DFT results

Task: estimate the HSE06 result for Ge$_{Ti}$ in hexagonal titanium diboride (substitution level 1/8).
Answer: DOS within ~0.4 eV of E$_F$ 0.177 states/eV per atom

Q: What does PBEsol give for neutral V$_{C}$ in SnSi$_6$C (P1) (32 atoms per supercell)?
A: The calculated E$_{LUMO}$ − E$_{HOMO}$ is 0.020 eV.

Task: estimate the LDA result for a sheet of WMoTe4 (Cmm2) (3 layers).
Answer: electron affinity χ 4.04 eV

Task: estimate the r2SCAN result for Cu$_3$AsS$_4$ (P$\bar{4}$3m) (remark: doubtful: the average over energy may be far from the value at the Fermi level itself, and can even change the other way).
Answer: DOS within ~0.4 eV of E$_F$ 0.356 states/eV per atom

Task: estimate the MACE-MPA-0+D3(BJ) (machine-learned potential) result for ordered Cd$_{0.375}$Zn$_{0.625}$Se$_{0.5}$Te$_{0.5}$ (R3m).
Answer: elastic modulus C$_{44}$ 12.66 GPa and VRH Poisson's ratio 0.353

Task: estimate the LDA result for the (110) surface plane of MgNbCo$_2$ intermetallic (P4/mmm) (8.6 Å thick).
Answer: DOS within ~0.2 eV of E$_F$ 0.627 states/eV per atom and maximum spin magnetic moment on a single atom 0.000 Bohr magnetons

Q: What does PBE0 give for the lead selenide PbSe$_3$ (Pnma)?
A: The calculated widest gap in the density of states around E$_F$ is 0.988 eV and the calculated E$_{LUMO}$ − E$_{HOMO}$ is 0.988 eV.

Q: What does EV93 give for TlSbTeO$_6$ (P312)?
A: The hole conductivity effective mass (directional harmonic mean) is 0.833 m₀.